{"compound": "amorphous In-Ga-Zn oxide (In:Ga:Zn = 2:3:1)", "system": "Ga atom (bonded to 4 O; 3.42 Å from the defect) at an O vacancy (charge +2; the missing O was bonded to 1 In, 2 Ga and 1 Zn; nearest metals In at 2.0 Å, Ga at 2.0 Å, Zn at 2.2 Å, Ga at 2.4 Å and Ga at 3.4 Å)", "method": "r2SCAN", "remark": "such values missed their lab check; a learned potential made the glass; includes a lasting rearrangement of the glass", "⁷¹Ga C_Q [MHz]": 28.8, "asymmetry parameter η of the electric field gradient tensor": 0.58}
{"compound": "monoclinic zirconia", "system": "La–N complex (La_Zr–N_O), global-minimum configuration found for each charge state", "method": "DD-r2SCAN", "remark": "its two charges lie on unlike sites or axes; not checked against measurements", "(+1/0) level relative to the valence band maximum [eV]": 2.49, "dε(+1/0)/dP, referenced to the VBM [meV/GPa]": -22, "pressure coefficient of the (+1/0) transition level relative to the conduction band, as depth below the CBM [meV/GPa]": 24}
{"compound": "cubic zinc selenide", "system": "vacancy–H complex (V_Zn–H_i), charge -1, atom: Se with 3 Zn at 2.39 to 2.40 Å, 2.3 Å from the defect", "method": "HSE06 ΔSCF on r2SCAN geometries", "remark": "such values missed their lab check, which had only other elements", "Se 3d core-electron binding energy shift (ΔCEBE) relative to the pristine lattice [eV]": -1.02}
{"compound": "La substituting for Si near the a-La2O3/a-SiO2 interface", "system": "3.0 Å into the amorphous SiO2 from interface 1, at a site bonded to 4 O, Fermi level at the VBM of amorphous La2O3, against double hcp La and Si", "method": "HSE06", "remark": "one site in one model; includes a wider rearrangement of the stack; not converged with the cell's size; a hybrid's energy for a metal is a doubtful reference; not checked against measurements", "formation energy for a defect charge of -1 [eV]": 1.24}
{"compound": "reconstructed F-terminated a-Al2O3 surface", "system": "one impact of a neutral 5 eV H atom, incident along the surface normal, aim point 0.1 Å from the topmost Al, trajectory 0.84 Å from F (1.3 Å above the top) and 0.10 Å from a top Al, T = 0 K, at peak force on the projectile", "method": "r2SCAN molecular dynamics", "remark": "one trajectory, not a mean; a learned potential made the glass", "force on the incident particle [eV/Å]": 8.7, "r_NN(projectile–Al) [Å]": 1.32, "projectile depth d below the host's uppermost atom (d < 0 above it) [Å]": -1.19, "projectile's kinetic energy [eV]": 2.31}
{"compound": "missing O atom near the interface of a SiO2 film on GaN(1-100)", "system": "0.7 Å into the amorphous SiO2 from interface 1, total charge 0, reaction: the O vacancy + H2 → 2 H on its cations", "method": "HSE06", "remark": "one path at one site in one model; an end point may not be fully relaxed; the path dips below its start; not checked against measurements", "activation energy of the forward reaction [eV]": 1.71}
{"compound": "aminated monoclinic HfO2(001), with 3.8 bridging NH2 and 3.8 bridging OH per nm²", "system": "surface Hf atom (bonded to 6 O, and to O of the adsorbate; 1.6 Å below the adsorbate-free surface's top heavy atom) beside reacted atomic O (turned into H2NO (with NH2 from the slab, on Hf)), coverage 0.95 per nm²", "method": "HSE06 ΔSCF on r2SCAN+rVV10 geometries", "remark": "its lab check passed, but had no case like this; the surface is metastable, as it has a lower form; other products may be lower; less sure for a transition metal in a compound", "E_B(Hf 4f7/2) − E_B(substrate Hf 4f7/2) [eV]": 0.01}
{"compound": "α-cristobalite SiO2(101) with 4.9 single silanols per nm²", "system": "band of the O-H stretch of weakly hydrogen-bonded OH bonded to Si (2 modes per cell) at the reacting site after the step O-H* + SiMe3(NMe2) → O-SiMe3* + HNMe2, 1.6 nm² cell", "method": "PBEsol", "remark": "the product may have lower forms", "average length of the stretching bonds [Å]": 0.977}
{"compound": "H-terminated 2×1 surface of 3C-SiC(001)", "system": "reaction NH3(g) + H* → NH2* + H2(g) (exchange with a surface group; the two bonds swap partners) at a surface Si atom, periodic surface cell, 1.52 nm²", "method": "rev-vdW-DF2//r2SCAN+rVV10", "remark": "not checked against measurements", "barrier height referenced to the adsorbed state [eV]": 1.53, "energy of the transition state above the separated reactants [eV]": 1.33, "reverse reaction barrier relative to the adsorbed product state [eV]": 1.70, "overall activation energy, largest rise from any state to a later one, with desorption included [eV]": 1.53}
{"compound": "CH3 adsorbed on Al-terminated γ-TiAl(110) precovered with 11.0 C per nm²", "system": "1.37 nm² cell", "method": "rev-vdW-DF2", "remark": "the surface itself rearranges; the layer rearranges into a lower form than its reference; the layer has a lower arrangement that the search missed; may include a further rebuilding of the surface", "shortest C-Al distance (adsorbate C, surface Al) [Å]": 1.97, "adsorbate C–H bond length [Å]": 1.10}
{"compound": "decomposition of SiH2I2* to SiH2I* + I* over silicon-terminated tetragonal MoSi2(112) with preadsorbed molybdenum (19.4 atoms/nm²)", "system": "cell cross-section 1.24 nm^2", "method": "harmonic transition-state theory on r2SCAN+rVV10//rev-vdW-DF2", "remark": "the same calculation in rev-vdW-DF2 missed its lab check on clean surfaces' barriers; the surface itself rearranges; the layer rearranges into a lower form than its reference; an adsorbed state may be short-lived; the path may rise further; only an estimate, as no saddle converged; may be too fast, as any rise to the separated fragments isn't counted; a reactant or product has no intact minimum; further bonds break past the saddle", "log10 of the reverse reaction rate per site in s⁻¹ at unit coverages and 300 °C": -24.8}
{"compound": "amorphous mixed oxide of indium, gallium and zinc in the atomic proportions 5:1:6", "system": "Zn atom (bonded to 4 O; 3.15 Å from the defect) at an O vacancy with one H 2.0 Å away (charge -1; as H on metal; the missing O was bonded to 1 In, 1 Ga and 1 Zn; the metals nearest to the vacant site are Zn at 1.6 Å, Ga at 1.7 Å, In at 2.3 Å, Zn at 3.4 Å and In at 3.4 Å)", "method": "LAK on r2SCAN geometries", "remark": "such values missed their lab check; a learned potential made the glass; it may ionize in a larger cell; metals trap two of the electrons, and in HSE06 such forms are almost never as stable as charge +1", "⁶⁷Zn quadrupolar coupling constant C_Q [MHz]": -17.6}
{"compound": "gaseous (CH2SiH2)3", "system": "name: 1,3,5-trisilacyclohexane", "method": "G0W0@ωB97X-D3(BJ)//ωB97X-D3(BJ)", "remark": "not checked against measurements", "binding energy of occupied level 10, counted from the highest, with levels of like energy grouped [eV]": 22.0, "binding energy of occupied level 11, counted from the highest, with levels of like energy grouped [eV]": 23.1}
{"compound": "amorphous In-Zn mixed oxide with a molar In-to-Zn ratio of 1:5", "system": "O atom (bonded to 3 Zn; to 1 In and 3 Zn without the defect; 2.67 Å from the defect) at interstitial H (charge +1; as a hydroxyl; nearest metals Zn at 2.4 Å, Zn at 2.4 Å, Zn at 2.5 Å, Zn at 2.6 Å and Zn at 2.7 Å)", "method": "r2SCAN", "remark": "such values missed their lab check; a learned potential made the glass; includes a lasting rearrangement of the glass", "¹⁷O quadrupolar coupling constant C_Q [MHz]": 4.41, "asymmetry parameter η of the electric field gradient tensor": 0.66}
{"compound": "H-passivated Ge(111) slab, one H per top Ge atom, with 4.8 H per square nanometre adsorbed on it", "system": "1.25 nm^2 surface supercell", "method": "r2SCAN+rVV10", "remark": "a rebuilt layer, which a real surface needn't reach", "mean Bader charge of added H bonded to 1 Ge [e]": -0.31, "average H–Ge bond length of added H bonded to 1 Ge [Å]": 1.527}
{"compound": "amorphous Ga-Zn mixed oxide with a molar Ga-to-Zn ratio of 1:2", "system": "O atom (neighbours Zn at 1.82 Å (which has 3 O), Zn at 1.93 Å (4 O), Zn at 1.95 Å (5 O); 3.61 Å from the defect) at an O vacancy (charge +2; the missing O was bonded to 2 Ga and 2 Zn; nearest metals Zn at 2.1 Å, Ga at 2.5 Å, Ga at 2.6 Å, Ga at 2.6 Å and Zn at 2.7 Å)", "method": "r2SCAN with a full core hole", "remark": "such values missed their lab check; a learned potential made the glass", "change in oxygen K-edge X-ray absorption onset energy from that of the same atom without the defect [eV]": -0.24, "O K-edge absorption centroid shift relative to the same atom without the defect [eV]": 0.55}
{"compound": "Ti(CH3NCH2)(N(CH3)2)Cl2 adsorbed on Si-terminated C49-TiSi2(021) (axes a < c < b)", "method": "rev-vdW-DF2", "net adsorbate charge (Bader partitioning of the electron density) [e]": -1.34, "adsorbate-induced work function change, one adsorbate per 1.36 nm² [eV]": -0.52, "ω_max of the adsorbate (harmonic) [1/cm]": 3015}
{"compound": "zinc-blende GaAs", "space_group": "F-43m", "system": "Ir on Ga's site, charge +1, 1 unpaired electron, no free-carrier scattering, 1e20 defects/cm³", "method": "r2SCAN + T-matrix and Boltzmann transport", "remark": "this method missed its lab check on dopants that give free carriers; leaves out scattering by the defect's spin or reorientation; rough, as its electronic state depends on the k-points", "mean rate of pure mass-difference scattering of phonons by defects at 0.5 THz [ns⁻¹]": 0.037, "mean rate of pure mass-difference scattering of phonons by defects at 1 THz [ns⁻¹]": 1.0, "mean rate of pure mass-difference scattering of phonons by defects at 1.5 THz [ns⁻¹]": 21, "mean rate of pure mass-difference scattering of phonons by defects at 2 THz [ns⁻¹]": 62, "mean rate of pure mass-difference scattering of phonons by defects at 3 THz [ns⁻¹]": 24, "mean rate of pure mass-difference scattering of phonons by defects at 4 THz [ns⁻¹]": 8.7}
{"compound": "cubic diamond (carbon)", "system": "Mg–N complex (Mg_C–N_C), global-minimum configuration found for each charge state", "method": "HSE06", "variation in defect formation energy with Fermi level at the top of the valence band, charge state +1, isotropic volume change of -1.5% [meV]": 434, "variation in defect formation energy with Fermi level at the top of the valence band, charge state +1, isotropic volume change of +1.5% [meV]": -427, "E_f(ε) − E_f(0) for charge state q = +1 with E_F at the VBM, biaxial strain ε = -2% in the (001) plane, most favorable orientation [meV]": 1112, "E_f(ε) − E_f(0) for charge state q = +1 with E_F at the VBM, biaxial strain ε = +2% in the (001) plane, most favorable orientation [meV]": -791, "E_form(ε = -1%) − E_form(ε = 0), uniaxial σ ∥ [110], q = +1, E_F = E_V, lowest-energy orientation [meV]": 258, "E_form(ε = +1%) − E_form(ε = 0), uniaxial σ ∥ [110], q = +1, E_F = E_V, lowest-energy orientation [meV]": -226}
{"compound": "GaN (P63mc) with Bi on 1.39% of the N sites (6.1×10²⁰ cm⁻³)", "system": "periodic array of neutral dopants, at the undoped r2SCAN lattice, no spin-orbit coupling", "method": "r2SCAN", "remark": "not checked against measurements", "host-band free-carrier count per dopant": 0.00}
{"compound": "unmodified palladium (111)", "system": "ordered monolayer of the carboxylic acid C9H18O2 (R-COOH → RCOO* + ½ H2, R = octyl), coverage 4.36 molecules nm⁻², 2 per surface cell", "method": "optB88-vdW on rev-vdW-DF2 geometries", "remark": "not checked against measurements; r2SCAN+rVV10's magnetism here may be an artefact", "average reaction energy per adsorbate (uncoated surface and gas as reference, negative = favourable) [eV]": -1.25}
{"compound": "F/Si(100)-(2×1) (1 ML, one F per dimer atom)", "system": "C atom (in C4F5; bonded to 2 F and C; C-F 1.31 Å, C-C 1.33 Å) of reacted hexafluorobutadiene (split into C4F5 (on Si) and F (on Si)), adsorbed at a surface density of 0.85 × 10¹⁴ per cm²", "method": "r2SCAN ΔSCF on r2SCAN+rVV10 geometries", "remark": "its lab check passed, but had no case like this; other products may be lower", "E_B(C 1s) (adsorbate-free surface E_vac = 0, calibrated to one experimental line) [eV]": 294.87}
{"compound": "reaction Ru(CH2CHCHCH2)(PhEt)* → Ru(CH2CHCHCH2)* + PhEt* on Ru(0001) precovered with 0.6 PhEt per nm²", "system": "1.59 nm² cell, PhEt: ethylbenzene", "method": "RPBE//rev-vdW-DF2", "remark": "a bond is so stretched that an adsorbate may be little more than its pieces; the top lies below the separated reactants or products", "energy barrier for the surface reaction from the adsorbed initial state [eV]": -0.02}
{"compound": "the gas-phase oxygen transfer IrCl3 + N2O → IrOCl3 + N2", "method": "ωB97M-V//ωB97X-D3(BJ)", "remark": "this method missed its lab check on transition metals' reaction enthalpies; strong spin-orbit coupling is left out", "enthalpy of reaction at 298 K [kJ/mol]": -197.1, "ΔG_rxn (100 °C, 1 bar) [kJ/mol]": -189.1, "ΔG_rxn (200 °C, 1 bar) [kJ/mol]": -187.0, "ΔG_rxn (300 °C, 1 bar) [kJ/mol]": -185.0, "ΔG_rxn (400 °C, 1 bar) [kJ/mol]": -183.0}
{"compound": "single O atom inserted into amorphous Pd80Si20", "system": "in one cell, at the highest saddle of the easiest endless path, with nearby atoms Pd 2.04, Pd 2.04, Pd 2.08, Pd 2.25 Å away", "method": "r2SCAN", "remark": "a learned potential made the glass; no mode is imaginary here, as the unstable one also moves the host", "ω_min of the three O vibrational modes in the frozen-host approximation [1/cm]": 204, "frequency of the second-lowest of the three oxygen vibrational modes with the host held fixed [1/cm]": 361, "highest of the three O vibrational frequencies with host atoms fixed [1/cm]": 434}
{"compound": "second intermediate in the aqueous cleavage of the Si-O bond of Si(C6H5)(OH)2-OSiH3 (a cluster model of a low-k film or a silane's monolayer) by HF", "system": "3 further explicit waters, etchant at 1 mol/L, associative path; at this point: adduct", "method": "ωB97M-V/SMD//B3LYP-D4", "WBI(Si–O_leaving)": 0.35, "partial charge on the central Si from IAO population analysis [e]": 1.83, "q_IAO(leaving O) [e]": -0.86, "Wiberg bond index of the newly formed Si–F bond": 0.51}
{"compound": "bare In0.5Ga0.5As(110) surface", "system": "reacted GaMe3 (split into C2H6Ga (on As) and CH3 (on Ga)), adsorbed at a surface density of 0.69 × 10¹⁴ per cm²", "method": "r2SCAN on r2SCAN+rVV10 geometries", "remark": "the alloy is an ordered stand-in; other products may be lower", "vacuum-level shift upon adsorption (vs. the adsorbate-free surface) [eV]": -0.35}
{"compound": "2H-aluminum nitride", "system": "Be–C complex (Be_Al–C_N), charge -1, spin 1/2, about C3v symmetry, nucleus: C with 3 Al at 1.90 Å, part of the defect and with the most spin", "method": "PBEsol on HSE06 geometries", "carbon-13 contact hyperfine coupling [MHz]": 41.2, "dipolar ¹³C hyperfine coupling constant T (A∥ = a_iso + 2T) [MHz]": 50.8, "Voronoi atomic spin population ρ [electrons]": 0.595}
{"compound": "CH3N(CH3)CH2CHNCH3(a) → CH3N(CH3)CH2CHNCH2(a) + H(a) on the Al-terminated (100) face of NiAl", "method": "harmonic transition-state theory on r2SCAN+rVV10//rev-vdW-DF2", "remark": "the same calculation in rev-vdW-DF2 missed its lab check on barriers", "log10(k_1/s⁻¹), forward step, T = 200 °C": 6.8, "log10(k_1/s⁻¹), forward step, T = 300 °C": 7.9, "log10(k_1/s⁻¹), forward step, T = 400 °C": 8.6, "log10 of the reverse reaction rate per site in s⁻¹ at unit coverages and 300 °C": 6.8, "base-10 logarithm of the reactive sticking coefficient at 300 °C": 0.0}
{"compound": "unmodified tungsten (110)", "system": "ordered monolayer of the thiol C11H25NS (R-SH → RS* + ½ H2, R = 11-aminoundecyl), coverage 3.54 molecules nm⁻², 1 per surface cell", "method": "optB88-vdW on rev-vdW-DF2 geometries", "remark": "not checked against measurements", "average reaction energy per adsorbate (uncoated surface and gas as reference, negative = favourable) [eV]": -3.67}
{"compound": "Ir(111), with a quarter layer of O in fcc hollows (2×2)", "system": "recoil ejection of O from the surface, 1.02 nm² slab at 0 K, outermost O launched along the outward normal, 3 bonds to substrate Ir", "method": "PBEsol on r2SCAN geometries", "remark": "the same calculation in r2SCAN missed its lab check on differences between elements' cohesive energies", "energy cost of removing a neutral oxygen atom with all atomic positions fixed [eV]": 5.52}
{"compound": "Zn substituting for Al near the a-Al2O3/a-InGaZn4O7 interface", "system": "within a-Al2O3, 5.1 Å beyond interface 2, first shell of 5 O", "method": "HSE06", "remark": "one site in one model", "spin-only total magnetic moment of the supercell, charge state +1 [Bohr magnetons]": 0.00, "Zn–O bond length, the shortest bond of the Zn atom, in charge state +1 [Å]": 1.876, "IAO charge of the Zn atom, charge state +1 [e]": 1.57}